DFT results

Q: What does r2SCAN meta-GGA give for ordered Si0.5Ge0.125Sn0.375 (P2) (+3% uniaxial strain along [010], other dimensions held)?
A: The density of states N(E) averaged over approximately E_F ± 0.2 eV is 0.019 states/eV per atom, the energy relative to the unstrained structure is 7.679 meV/atom and the stress along the uniaxial loading direction (positive for tension) is 3.274 GPa.